First-principles data

extra hydrogen atom in an interstitial position near the boundary between HfO2 (amorphous) and WS2 (monolayer), 0.4 Å into the monolayer WS2 from interface 1, bonded to 1 O at charge +1, bonded to 1 Hf at charge -1, Fermi level at the VBM of monolayer WS2, against H2 molecules by HISS (remark: one site in one model; its depth differs with its charge; not checked against measurements) => formation energy of the defect with charge q = -1 2.62 eV
interstitial-type O defect near the boundary of non-crystalline Al2O3 on non-crystalline InGaZn4O7, 5.1 Å into the amorphous Al2O3 from interface 1, bonded to 3 Al at charge 0, bonded to 3 Al at charge -2, Fermi level at the VBM of amorphous InGaZn4O7, against O2 molecules by r²SCAN (remark: one site in one model; not converged with the cell's size; not checked against measurements) => formation energy of the defect with charge q = -2 3.14 eV
substitutional Mo on the Si site near the interface of amorphous SiO2 on monolayer MoS2, 6.9 Å into the amorphous SiO2 from interface 2, at a site bonded to 4 O, Fermi level at the VBM of monolayer MoS2, against bcc Mo and Si by r2SCAN+rVV10 (remark: one site in one model; not checked against measurements) => formation energy of the defect with charge q = +1 4.41 eV, formation energy of the defect with charge q = 0 4.89 eV
O interstitial at the SiO2/Si0.75Ge0.25(110) interface (Si0.75Ge0.25 strained to Si), 0.3 Å into the Si0.75Ge0.25 from interface 1, bonded to 2 Si at charge 0, bonded to 2 Si at charge -2, Fermi level at the VBM of Si0.75Ge0.25, against O2 molecules by r²SCAN (remark: one site in one model; its rebonding leaves an atom further out short of a bond; not checked against measurements) => formation energy of the defect with charge q = -1 -0.44 eV
H interstitial in the interfacial region of amorphous SiO2 on the (-201) surface of β-Ga2O3, 5.2 Å into the β-Ga2O3 from interface 1, bonded to 1 O at charge +1, bonded to 1 Ga at charge -1, Fermi level at the VBM of β-Ga2O3, against H2 molecules by HISS (remark: one site in one model; not checked against measurements) => formation energy of the defect with charge q = -1 5.61 eV
a-In2O3 with interstitial O, site hosting a peroxo group at defect charge 0, each O bound to two In (2.12, 2.20 Å for one and 2.17, 2.21 Å for the other), Fermi level at the bottom of the conduction band, with respect to 1/2 O2 by r²SCAN (remark: a learned potential made the glass; not checked against measurements, and a related check on crystals missed; a single hole may be bound too weakly; one site in one model; includes a lasting rearrangement of the glass) => formation energy at charge -1 0.03 eV
cyclo[C(CH3)CHCCHCH] on the Al-terminated D0₂₃-ZrAl3 (110) facet by optB88-vdW//rev-vdW-DF2 (remark: the same calculation in rev-vdW-DF2 missed its lab check) => energy of formation from CH4(g) and H2(g) 5.78 eV
Al vacancy near the interface of Al0.5Ga0.5N strained in-plane to the GaN(0001) lattice, 1.0 Å into the Al0.5Ga0.5N from interface 2, the N face, (000-1), of GaN against Al0.5Ga0.5N, at a site bonded to 4 N, Fermi level at the VBM of GaN, against fcc Al by HSE06 (remark: one site in one model; a hybrid's energy for a metal is a doubtful reference; not checked against measurements) => formation energy of the defect with charge q = 0 9.71 eV, formation energy of the defect with charge q = -1 11.01 eV, formation energy of the defect with charge q = -2 12.74 eV, formation energy of the defect with charge q = -3 14.83 eV
N substituting for C close to the interface of SiO2 with the polar 4H-SiC surfaces, 3.9 Å into the 4H-SiC from interface 1, the Si face, (0001), of 4H-SiC against SiO2, at a site bonded to 4 Si, Fermi level at the VBM of 4H-SiC, against N2 molecules and graphite by HSE06 (remark: one site in one model; not checked against measurements) => formation energy of the defect with charge q = +1 -2.46 eV, formation energy of the defect with charge q = -1 3.91 eV
near-interfacial V_O in an amorphous ZrO2/Al2O3 bilayer, both layers amorphous, interface 1, depth 1.9 Å into a-Al2O3, first shell of 3 Al, Fermi energy at the a-ZrO2 VBM, molecular O2 as reference by HISS (remark: one site in one model; includes a wider rearrangement of the stack; not converged with the cell's size; not checked against measurements) => formation energy of the defect with charge q = 0 6.79 eV
interstitial H near the interface of Si3N4 on GaN(1-100), 4.6 Å into the amorphous Si3N4 from interface 2, bonded to 1 N at charge +1, bonded to 1 Si at charge -1, Fermi level at the VBM of GaN, against H2 molecules by r²SCAN (remark: one site in one model; not checked against measurements) => formation energy of the defect with charge q = +1 -2.67 eV, formation energy of the defect with charge q = 0 2.64 eV, formation energy of the defect with charge q = -1 3.74 eV
CN on the Al-terminated (10-11) surface of Ni2Al3 by optB88-vdW//rev-vdW-DF2 (remark: the same calculation in rev-vdW-DF2 missed its lab check) => formation energy E_f with respect to gaseous CH4, NH3 and H2 1.46 eV
hydrogen interstitial defect in a-In-Al-O, In/Al = 2/1, averaged over sites, EF = CBM, ½H2 reference by HISS (remark: a learned potential made the glass; not checked against measurements) => formation energy at charge +1 -0.30 eV, ΔEf for q = -1, considering only hydridic H for q = -1 0.58 eV
interstitial-type O defect near the boundary of non-crystalline Hf0.5Zr0.5O2 on non-crystalline SiO2, distance 1.2 Å into a-Hf0.5Zr0.5O2 from interface 1, bonding: 3 Zr (charge +1), 3 Zr (charge -2), EF = VBM of a-Hf0.5Zr0.5O2, referenced to O2 molecules by HSE06 (remark: one site in one model; includes a wider rearrangement of the stack; the defect moves or rebonds away from this site; not checked against measurements) => formation energy of the defect with charge q = -1 3.01 eV, formation energy of the defect with charge q = -2 4.30 eV
an O vacancy in amorphous In-Ga-Zn oxide (In:Ga:Zn = 4:2:3), mean over 5 sites with 2 In + 1 Ga + 1 Zn around the O site, Fermi level at the conduction band minimum, against ½O2 by HSE06 (remark: a learned potential made the glass; not checked against measurements) => formation energy at charge +2 2.65 eV
O interstitial near the SiO2/GaN(1-100) interface, 5.4 Å into the GaN from interface 1, bonded to 4 Ga at charge +2, bonded to 1 Ga + 1 N at charge 0, Fermi level at the VBM of GaN, against O2 molecules by HISS (remark: one site in one model; includes a wider rearrangement of the stack; the defect moves or rebonds away from this site; not checked against measurements) => formation energy of the defect with charge q = +2 -1.85 eV, formation energy of the defect with charge q = +1 -0.26 eV
H at an interstitial site in amorphous In-Hf-Zn oxide (In:Hf:Zn = 3:1:2 at. ratio), averaged over sites, EF = CBM, ½H2 reference by DD-PBE0 (remark: a learned potential made the glass; not checked against measurements) => formation energy at charge +1 -0.17 eV, ΔEf for q = -1, considering only hydridic H for q = -1 0.37 eV
an O vacancy holding one H in amorphous In-Al-Zn oxide (In:Al:Zn = 3:1:2), mean over sites, Fermi level at the conduction band minimum, against ½O2 and ½H2 by DD-PBE0 (remark: a learned potential made the glass; not checked against measurements; some of its traps are shallow in r2SCAN, and may ionise in a larger cell; at some sites another trap is over 1 eV lower) => formation energy at charge -1 4.07 eV
a Ga vacancy near the interface of HfO2 on GaN(0001), 4.2 Å into the GaN from interface 2, the N face, (000-1), of GaN against HfO2, at a site bonded to 4 N, Fermi level at the VBM of GaN, against α-Ga by HISS (remark: one site in one model; the defect moves or rebonds away from this site; includes a wider rearrangement of the stack; a hybrid's energy for a metal is a doubtful reference; not checked against measurements) => formation energy of the defect with charge q = +3 3.07 eV
BH2 adsorbed on Rh(211) precovered with 5.6 Cl per nm², 1.07 nm² cell by r2SCAN+rVV10//rev-vdW-DF2 (remark: the same calculation in rev-vdW-DF2 missed its lab check on clean surfaces; the slab's lower magnetic state isn't used) => energy of formation from BH3(g) and H2(g) -2.32 eV, adsorption energy difference from the bare surface (positive if weaker) 0.53 eV
CF2C(O)O adsorbed on Ir(111) precovered with 5.8 O per nm², 1.03 nm² cell by r2SCAN+rVV10//rev-vdW-DF2 (remark: the same calculation in rev-vdW-DF2 missed its lab check on clean surfaces) => formation energy ΔEf with respect to gaseous H2O, CH4, HF and H2 4.31 eV, adsorption energy difference from the bare surface (positive if weaker) 0.30 eV
interstitial-type O defect near the boundary of non-crystalline Al2O3 on non-crystalline In3GaZn2O8, 2.2 Å into the amorphous Al2O3 from interface 1, bonded to 1 Al + 1 In + 1 O at charge +2, bonded to 2 Al + 1 In at charge -2, Fermi level at the VBM of amorphous In3GaZn2O8, against O2 molecules by HSE06 (remark: one site in one model; not converged with the cell's size; not checked against measurements) => formation energy of the defect with charge q = -1 3.25 eV
CHOH(ads) on (CH3)3CN-precovered Mo(110) with a (CH3)3CN areal density of 1.7 × 10^14 cm⁻², lateral cell area: 1.75 nm² by r2SCAN+rVV10//rev-vdW-DF2 (remark: the same calculation in rev-vdW-DF2 missed its lab check on clean surfaces) => formation energy E_f with respect to gaseous CH4, H2O and H2 0.97 eV
a Ge vacancy near the interface of SiO2 on Ge(001), 2.0 Å into the Ge from interface 1, at a site bonded to 4 Ge, Fermi level at the VBM of Ge, against Ge by HISS (remark: one site in one model; not converged with the cell's size; not checked against measurements) => formation energy of the defect with charge q = 0 3.22 eV, formation energy of the defect with charge q = -1 3.54 eV, formation energy of the defect with charge q = -2 3.92 eV, formation energy of the defect with charge q = -3 5.17 eV, formation energy of the defect with charge q = -4 6.72 eV
interstitial-type H defect near the boundary of non-crystalline La2O3 on non-crystalline HfO2, 5.3 Å into the amorphous La2O3 layer from interface #2, charge-+1 geometry bonded to 1 La + 1 O, charge--1 geometry bonded to 3 La, EF at a-La2O3 VBM, against the H2 molecule by HISS (remark: one site in one model; includes a wider rearrangement of the stack; the H stays a proton, with its electrons on the stack's own atoms; not checked against measurements) => formation energy of the defect with charge q = 0 0.75 eV
near-interfacial O vacancy in the am-Al2O3/ZnO(11-20) heterostructure, 0.8 Å into the amorphous Al2O3 from interface 2, at a site bonded to 2 Al + 1 Zn, Fermi level at the VBM of ZnO, against O2 molecules by HSE06 (remark: one site in one model; includes a wider rearrangement of the stack; not converged with the cell's size; a lower structure may be missing; not checked against measurements) => formation energy of the defect with charge q = +2 -0.20 eV
self-trapped holes (a peroxide at charge +2) in amorphous In-Ga-Zn oxide (In:Ga:Zn = 2:3:1), on atoms within a few Å of an O site at the top of the valence band, originally bonded to Ga at 1.90 Å, Zn at 1.96 Å, In at 2.09 Å, Fermi level at the conduction band minimum, against the perfect film by DD-PBE0 (remark: a learned potential made the glass; not checked against measurements, and a related check on crystals missed; one site in one model) => formation energy at charge +2 4.05 eV
AlH(hfac) adsorbed on Al/Cu-terminated η2-CuAl(001) (axes b < c < a), hfac: hexafluoroacetylacetonate by optB88-vdW//rev-vdW-DF2 (remark: the same calculation in rev-vdW-DF2 missed its lab check; some starts fell apart, so it may be short-lived) => formation energy referenced to solid Al and gas-phase H2O, CH4, HF and H2 5.00 eV
interstitial O near the interface of Al2O3 on cation-terminated In0.5Ga0.5As(001), 3.0 Å into the In0.5Ga0.5As from interface 2, the lower cation-terminated (001) face of In0.5Ga0.5As against Al2O3, bonded to 1 As + 1 Ga at charge 0, bonded to 2 Al + 1 Ga at charge -2, Fermi level at the VBM of In0.5Ga0.5As, against O2 molecules by HISS (remark: one site in one model; its depth differs with its charge; not checked against measurements) => formation energy of the defect with charge q = -2 0.76 eV
CH3CHOH(ads) on Ru(0001) precovered with cyclopentadienyl (Cp) groups at 1.9 per nm², lateral cell area: 1.59 nm² by rev-vdW-DF2 (remark: this method missed its lab check on clean surfaces) => formation energy E_f with respect to gaseous CH4, H2O and H2 1.45 eV
near-interface V_O, amorphous Al2O3 on 1L WSe2, 2.1 Å from interface 2 on the amorphous Al2O3 side, site bound to 3 Al, Fermi energy at the valence band edge of the WSe2 monolayer, chemical potential from molecular O2 by r2SCAN+rVV10 (remark: one site in one model; not checked against measurements) => formation energy of the defect with charge q = +1 7.74 eV, formation energy of the defect with charge q = 0 7.18 eV
oxygen interstitial defect in a-In-Zn-O, In/Zn = 5/1, site hosting a peroxo group at defect charge 0, each O bound to two In (2.12, 2.19 Å for one and 2.18, 2.42 Å for the other), Fermi level at the bottom of the conduction band, with respect to 1/2 O2 by HSE06 (remark: a learned potential made the glass; not checked against measurements, and a related check on crystals missed; one site in one model) => formation energy at charge -2 0.13 eV